Simulation summary

## film of HfO₂ on SiO₂-covered Si(110), Si atom (bonded to 4 O at 1.62 to 1.63 Å; 4.4 Å from the defect's centre; 1.1 Å into the amorphous SiO2 from the Si/SiO2 interface at the channel's lower face) at interstitial H (charge -1; 0.6 Å into the amorphous SiO2 from the SiO2/HfO2 interface nearest the channel's lower face) in a stack
HSE06 ΔSCF results
remark: atoms' shifts narrowly missed their lab check; one small model of the interface; the frozen core made Si's shifts 12% too large in test molecules
Si 2p core-level shift (CLS) referenced to the same atom in the defect-free cell: -0.17 eV

## hydroxylated m-HfO₂(1̄11) (2.3 terminal OH and 2.3 μ-OH per nm²), band of the antisymmetric Mo-C stretch of C bonded to Mo and O (the lower in wavenumber of 2 such; 2 modes per cell) at the reacting site after the step Mo(CO)6 → Mo(CO)5* + CO, supercell cross-section 1.3 nm²
DFT-PBEsol results
remark: the product may have lower forms
mean bond length ⟨r⟩ of the stretching bonds: 2.052 angstrom

## elementary step NH₃* + O* → NH₂* + OH* on Hf/N-terminated HfN(100)
optB88-vdW//rev-vdW-DF2 results
remark: the same calculation in rev-vdW-DF2 missed its lab check; a lower minimum lies just before the saddle; the top lies below the separated reactants or products
activation barrier with respect to the separately adsorbed reactants: -0.41 eV

## α-quartz silicon(IV) oxide [P3₂21], complex formed by a substitutional F impurity at the O site and H in an interstitial position, μ_tot(q = -1) = 1 μB, μ_tot(q = -2) = 0 μB
hybrid DFT (HSE06) results
remark: it has rearranged away from the named sites; one charge is never the lowest (negative U); the pair isn't bound at some charges; such energies were too low in their lab check
E_abs for electron photoemission to the conduction band from q = -2 (vertical): 3.31 eV
vertical PL energy, valence band hole captured by the defect at q = -2: 4.52 eV

## gas-phase insertion pathway from BCl₃ + GeH₂ to BCl₂GeH₂Cl
ωB97X-D3(BJ) results
d(B-Cl) for the reacting bond of reactant 1: 1.74 angstrom
MBO of the reacting B–Cl bond in reactant 1: 1.33
Hirshfeld stockholder charge of the first reactant's boron atom: 0.16 e

## clean Ge(100)-p(2×2) with buckled dimers, reaction InMe2* → InMe* + Me* (further dissociation; following InMe3 → InMe2* + Me*; the grafted In is bonded to two Ge of the surface), periodic surface cell, 1.28 nm²
r2SCAN+rVV10 results
formed C-Ge bond length in the final state (FS): 1.98 angstrom

## a shorted capacitor of polar (Pca21) Hf0.5Zr0.5O2 (111) between Ir(111) electrodes, 6 cation planes thick, ordered alloy, fcc Ir strained to fit the film, abrupt single-domain model, polarization counted from cubic fluorite, with 1 O added for each outermost cation at its top interface, polarized toward the top interface
LDA on r2SCAN+rVV10 geometries results
remark: not checked against measurements
out-of-plane electric field in the film (negative when opposite to the polarization): 5.6 MV/cm

## gallium substituting for hafnium near the interface of amorphous HfO₂ on amorphous InGa₃Zn₂O₈, d = 5.8 Å from interface 2 into a-HfO₂, local coordination 7 × O
hybrid DFT (HSE06) results
remark: one site in one model; includes a wider rearrangement of the stack; involves a charge at which the stack's own anions bond to each other; this method missed its lab check
effective Hubbard correlation energy U of the defect at charge 0: -1.52 eV

## bare Cu(100) slab, C atom (bonded to 3 H and Si; one of 3 alike) of intact adsorbed SiMe3Cl, adsorption density 0.99 nm⁻²
r2SCAN ΔSCF on r2SCAN+rVV10 geometries results
remark: its lab check passed, but had no case like this; the hole is probably overscreened in this small cell
C 1s binding energy (referenced to the Fermi level, calibrated to one measured line): 284.58 eV

## 4H-carborundum [P6₃mc], Rh in an interstitial position, 4H polytype, charge +3, atom: Si with 4 C at 1.76 to 2.01 Å and 1 Rh at 2.18 Å, 2.2 Å from the defect
HSE06 ΔSCF on r2SCAN geometries results
remark: such values missed their lab check; the frozen core may make Si's shifts 10 to 20% too large
Si 2p core-level shift relative to the same site in the perfect crystal: 2.09 eV
Si 2p core-level shift with respect to the site-averaged pristine bulk value: 2.11 eV

## the reaction CHNHC* → CHNC* + H* on Co/Si-terminated CoSi2(110)
rev-vdW-DF2 results
TS N···H distance (bond cleavage): 1.51 angstrom
absolute value of the transition-state imaginary frequency, frozen slab: 1013 cm^-1
Q_ads^TS (Bader, net): -2.09 e
zero-point energy contribution to the forward activation barrier: -0.21 eV

## the reaction Co(CO)3(NO)* → Co(CO)2(NO)* + CO* on Co(0001)
harmonic transition-state theory on RPBE//rev-vdW-DF2 results
remark: a ligand is bound by another atom than usual; the barrier may be far too high, as the top wasn't joined to the reactant; it probably has a faster way to split; no saddle, as the path falls straight to the products
log10 of the forward rate constant in s⁻¹ at 200 °C: 7.1
log10 of the forward rate constant in s⁻¹ at 300 °C: 8.1
log10 of the forward rate constant in s⁻¹ at 400 °C: 8.7
log₁₀(k_−1/s⁻¹), reverse step, per site with θ = 1 for each reacting adsorbate, T = 300 °C: 5.8

## first transition state in the aqueous cleavage of the Si-O bond of Si(NH2)3-OSiH3 (a cluster model of silicon oxynitride) by F⁻ with NH4⁺, 3 further explicit waters, etchant at 1 mol/L, its parts already together, associative path; at this point: Si-O forms and H transfer
B3LYP-D4/C-PCM results
r(Si–O_leaving): 1.629 angstrom
imaginary frequency magnitude: 46 cm^-1
incipient Si–O bond length: 2.652 angstrom
angle between the incoming and leaving groups at the reaction center: 82 °

## gas-phase dissociation SiPhF3 → SiF3 + Ph
CCSD(T)//ωB97X-D3(BJ) results
remark: not checked against measurements
BDE(0 K): 4.74 eV

## •Si≡Si3 defect near the Al₂O₃/Si(001) interface, 0.5 Å into the Si from interface 2, the lower (001) face of Si against Al2O3, total charge 0, reaction: among the atoms of Si• + HCl, a step that breaks O-H
r2SCAN+rVV10 results
remark: one path at one site in one model; the path dips below its end; not checked against measurements
formation energy of the final state from the neutral dangling bond and gas-phase HCl: -0.04 eV

## In-Ga-Zn oxide (amorphous, 1:1:4 metal atomic ratio), Zn atom (bonded to 4 O at 1.91 to 2.06 Å), pristine structure from quench run 5
DFT (r2SCAN) results
remark: such values missed their lab check; a learned potential made the glass
QCC C_Q for Zn-67: -21.7 MHz
EFG asymmetry parameter η: 0.75